cubic Rh₂CdS₄ [Fd3̄m] was studied in HSE06, where its calculated E_g^dir equals 2.12 eV.
cubic Li₃NaI₄ [Pm3̄m] was studied in HSE06, where its calculated E_g^dir equals 5.04 eV, its mass per unit volume equals 3.96 g cm⁻³ and its formation energy ΔE_cp relative to the most competing phases equals 48 meV atom⁻¹.
Within HSE06, trigonal LaGeSbO₆ [P312] is found to have a calculated E_g^dir of 5.77 eV.
rhombohedral MoY₆O₁₂ [R3̄] was studied in HSE06, where its calculated E_g^dir equals 3.72 eV.
cubic Rb₉I₇ [Fm3̄m] was studied in HSE06, where its calculated E_g^dir equals 1.17 eV.
Within HSE06+D3, orthorhombic BeTl₂Se₂ [Ibam] is found to have a calculated E_g^dir of 1.41 eV, a mass per unit volume of 7.64 g cm⁻³ and a formation energy ΔE_cp relative to the most competing phases of 83 meV atom⁻¹.
trigonal SnMgI₄ [P3̄1m] was studied in HSE06, where its calculated E_g^dir equals 3.05 eV.
triclinic ZrNa₂F₆ [P1̄] was studied in r2SCAN, where its calculated E_g^dir equals 7.27 eV.
monoclinic ZrAs₂O₇ [P2₁/c] was studied in r2SCAN, where its calculated E_g^dir equals 4.94 eV.
hexagonal AlScCO [P6₃mc] was studied in HSE06, where its calculated E_g^dir equals 3.46 eV.
Cs2Ba2Mg3(CO3)6 [R-3] was studied in HSE06+D3, where its calculated E_g^dir equals 5.25 eV, its mass per unit volume equals 3.92 g cm⁻³ and its formation energy ΔE_cp relative to the most competing phases equals 23 meV atom⁻¹.
Within HSE06, rhombohedral Mg₂CuO₂Cl [R3̄m] is found to have a calculated E_g^dir of 4.25 eV.
Within r²SCAN+rVV10, tetragonal ThNTe [I4/mmm] (spin-unpolarized) is found to have a calculated E_g^dir of 0.10 eV.
monoclinic IrPtCl₇F [C2] was studied in HSE06, where its calculated E_g^dir equals 2.60 eV.
orthorhombic ZnBaO₂ [Pnma] was studied in r2SCAN, where its calculated E_g^dir equals 2.73 eV.
Within HSE06, monoclinic SnCaS₃ [C2/c] is found to have a calculated E_g^dir of 2.41 eV. Experiment gives SnCaS3 (orthorhombic, Pnma) a band gap of 1.72 eV (film).
Cs3BiV2O8 [P-3m1] was studied in BEEF-vdW, where its calculated E_g^dir equals 3.50 eV.
Within r2SCAN, hexagonal BaLiPO₄ [P6₃] is found to have a calculated E_g^dir of 5.48 eV.
Zr2ON2 [Iba2] was studied in r2SCAN, where its calculated E_g^dir equals 2.26 eV.
Within HSE06, Tl2SiSe3 [P-1] is found to have a calculated E_g^dir of 2.21 eV.
Ba3AuH5 [P-6m2] was studied in r2SCAN, where its calculated E_g^dir equals 2.71 eV.
Within PBEsol, hexagonal WBe₄O₇ [P6₃mc] is found to have a calculated E_g^dir of 2.76 eV.
Within r2SCAN, cubic SnO [P2₁3] is found to have a calculated E_g^dir of 2.50 eV. As measured, SnO (P4/nmm) has a smallest direct gap of 2.27 eV.
triclinic NiZnSb₂F₁₆ [P1̄] was studied in HSE06, where its calculated E_g^dir equals 2.35 eV.
rhombohedral Na₂SiTeO₆ [R3] was studied in HSE06, where its calculated E_g^dir equals 5.40 eV.
rhombohedral LaTlSe₂ [R3̄m] was studied in HSE06, where its calculated E_g^dir equals 2.68 eV.
Within HSE06, LiCu4Cl5 [I-4] is found to have a calculated E_g^dir of 2.96 eV.
Within HSE06, tetragonal Pb₂CsCl₅ is found to have a calculated E_g^dir of 4.93 eV.
Within HSE06, monoclinic TaUO₅F [P2₁/c] is found to have a calculated E_g^dir of 3.93 eV.
Within HSE06, monoclinic AgOF [P2₁/c] is found to have a calculated E_g^dir of 1.21 eV.
CsDy(SO4)2 [P-3m1] was studied in HSE06 (remark: 4f levels left out), where its calculated E_g^dir equals 7.41 eV.